mBEEF predicts that Ta2Nb3WC4 in Pm (remark: doubtful: it includes the strain energy of another functional's geometry) has a mixing enthalpy with respect to R-3m TaNb2C2 and R-3m TaW2C2 of 0.165 meV/atom.